Q: What does r2SCAN-D4//ωB97X-D3(BJ) give for gaseous IrFCl3 (name: trichlorofluoroiridium) (remark: not checked against measurements; includes a large, rough spin-orbit shift; an electronic state is unsure)?
A: The vertical ionisation energy (VIE) is 10.30 eV.

Q: What does optB88-vdW//rev-vdW-DF2 give for Pt adsorbed atomically on PtSi(011) with Si termination (axes b < a < c) (remark: the same calculation in rev-vdW-DF2 missed its lab check)?
A: The formation energy relative to Pt(s) is 0.49 eV.